Computed values

Compound, System, Functional, Remark, ⁹¹Zr quadrupole coupling constant CQ [MHz], Spin density integrated over the atom's Voronoi cell [electrons]
monoclinic zirconia, "Au_Zr, charge 0, spin 1/2, about C1 symmetry, nucleus: Zr with 7 O at 2.06 to 2.25 Å, 4.77 Å from the atom with the most spin", r2SCAN on HSE06 geometries, this charge is never the stable one, -31.9, 0.001